Simulation summary

[ωB97M-V//ωB97X-D3(BJ)] the gas-phase dissociative ionization e⁻ + Ru(allyl)(CO)2 → Ru(CO)2⁺ + allyl + 2 e⁻ (remark: not checked against measurements): thermodynamic energy threshold E_thr at 0 K = 10.43 eV
[ωB97M-V//ωB97X-D3(BJ)] gaseous ZnFI, name: fluoroiodozinc (remark: not checked against measurements): adiabatic IE = 10.09 eV, adiabatic EA = 1.15 eV
[ωB97M-V//r2SCAN+rVV10] NF3 adsorbed on bare monoclinic ZrO2(-111), coverage 0.75 per nm², reacted: split into NO (with O from the surface, unbound) and 3 × F (on Zr), 3 F-N bonds opened (remark: not checked against measurements; other products may be lower): reactive adsorption energy relative to the gas-phase molecule (negative = exothermic) = -6.03 eV
[rev-vdW-DF2] Si(100)-2×1 saturated with one OH and one H per dimer (OH groups aligned on one side of the row), band of the antisymmetric C-H stretch of CH2 bonded to C and N (the lower in wavenumber of 2 such; one mode per cell) at the reacting site after the step O-H* + Hf(NEtMe)4 → O-Hf(NEtMe)3* + HNEtMe, 1.2 nm² cell (remark: the product may have lower forms): average interatomic distance in the bonds that stretch = 1.113 Å
[LC-ωPBE-D3(BJ)/SMD//B3LYP-D4] HF2⁻ attack on Si(OH)3-OH in aqueous solution with Si–O bond cleavage, no further explicit waters, etchant at 1 mol/L, associative path (remark: this method missed its lab check; the change with temperature is unreliable; with so few waters the separated reactants lie too high, so the etchant seems too reactive): base-10 logarithm of the per-bond Eyring rate in s⁻¹ at 80 °C and an etchant concentration of 1 mol L⁻¹ = 6.2
[r2SCAN ΔSCF on r2SCAN+rVV10 geometries] amorphous SiO2 with 4.1 OH per nm², C atom (in CH3Ga; bonded to 3 H and Ga) of the adsorbed product of the step O-H* + O-GaMe2* → (O)2GaMe* + CH4 (earlier: GaMe3 binds at O-H and loses Me as CH4), coverage 0.69 per nm² (remark: its lab check passed, but had no case like this; one small patch, and a learned potential made the glass; the surface is metastable, as it has a lower form; the product may have lower forms): C 1s binding energy (referenced to the vacuum level of the adsorbate-free surface, calibrated to one measured line) = 290.37 eV
[HSE06 on r2SCAN geometries] Ga2O3 in the amorphous phase, O atom (bonded to 3 Ga; 3.36 Å from the defect) at an O vacancy holding one H (charge -1; as H on metal; the missing O was bonded to 4 Ga; nearest metals Ga at 1.9 Å, Ga at 2.1 Å, Ga at 2.2 Å, Ga at 2.3 Å and Ga at 3.2 Å) (remark: such values missed their lab check; a learned potential made the glass; metals trap two of the electrons, and in HSE06 such forms are almost never as stable as charge +1): C_Q (e²qQ/h) of ¹⁷O = 5.81 MHz
[transition-state theory on PBE0-D3(BJ)] gas-phase reaction SbH2(NiPr2) → SbH2(NHiPr) + propene (remark: not checked against measurements): log10(k∞/s⁻¹) at 200 °C = -14.8, log10(k∞/s⁻¹) at 300 °C = -9.9, log10(k∞/s⁻¹) at 400 °C = -6.5
[DFT-r2SCAN] Mn impurity at the Σ7 (21-30)[0001] symmetric tilt grain boundary in hexagonal close-packed Ru, one solute atom per 0.61 nm² (remark: only its sign was checked against measurements; the host has moments that may be an artifact): effect of solute on work of separation, per solute atom, Rice-Wang (positive = cohesion-enhancing, negative = embrittling), ground-state solute site on either fracture surface = -0.46 eV, areal change in separation energy caused by the solute, for the most favorable site on either fracture surface = -0.12 J/m2
[ωB97X-D3(BJ)] gaseous RuF2⁺, quartet, cation of: ruthenium difluoride: zero-point energy = 0.115 eV
[HSE06 on r2SCAN geometries] added Co atom in a-Si3N4, charge -1, Fermi level at mid-gap, mean over cells' lowest sites (remark: not checked against measurements; a learned potential made the glass; the guest binds to a flaw of the glass in some cells; this method may prefer other sites): E_sol (ref. free Co atom) = -1.91 eV
[rev-vdW-DF2] decomposition of adsorbed CHCCHCHC to adsorbed CCHCHC and adsorbed CH on the Ir(111) surface (remark: this method missed its lab check; no saddle, as the path falls straight to the products): maximum energy along the proposed reaction path, relative to the adsorbed reactant = 0.94 eV
[transition-state theory on r2SCAN+rVV10] OH-terminated amorphous Al2O3 (7.2 OH nm⁻²), reaction Mo(cht)(CO)3 → Mo(cht)(CO)2* + CO (Mo(cht)(CO)3 = tricarbonyl(cycloheptatriene)molybdenum) at a full inhibitor layer of (dimethylamino)trimethylsilane (bound by SiMe3(NMe2) + H* → SiC3H9* + C2H7N; 2.7 per nm²), less one molecule per cell,, 1.11 nm² cell, gas at 10 Pa (remark: not checked against measurements; one patch of a glass that a learned potential made; the slab has a lower form; with estimated vibrations): Ea,des of the gaseous product at 250 °C (Arrhenius) = 0.20 eV, log10(ν_des / s⁻¹) of the gaseous product at 250 °C = 14.4, common logarithm of k_des in s⁻¹ for the volatile product at 250 °C = 12.4
[PBE0-D3(BJ)//ωB97X-D3(BJ)] gaseous GaMe(hfac), name: (hexafluoroacetylacetonato)(methyl)gallium (remark: not checked against measurements): vertical ionization potential = 7.21 eV, adiabatic IE = 6.74 eV, VEA = 0.66 eV
[LAK + defect scattering theory] Mo5Si3 in I4/mcm, interstitial Mo, having pushed one Si off its site (remark: not checked against measurements; less reliable, as a host atom has left its site): direction-averaged residual resistivity per atomic percent in the dilute limit = 117 μΩ cm per at.%
[B2GP-PLYP-D3(BJ)//ωB97X-D3(BJ)] gas-phase ion-pair formation e⁻ + Ti(NMe2)2 → Ti(NMe2)⁺ + NMe2⁻ + e⁻ (remark: not checked against measurements; an electronic state is unsure): thermodynamic energy threshold E_thr at 0 K = 9.04 eV